Task: estimate the optB86b-vdW result for a bilayer of WSSe (Se-W-S from the bottom) on WSSe (S-W-Se from the bottom) sliding from AbA BcB to AbA CaC stacking (under a vertical pressure of 1 GPa, sites lettered from the bottom, anions in capitals) (remark: not checked against measurements; sensitive to the choice of valence shells).
Answer: shear DW energy (FK model) 1.089 eV/nm, tensile domain-wall energy per unit length in the FK model 1.714 eV/nm and width of a tensile domain wall in the Frenkel–Kontorova model 5.85 nm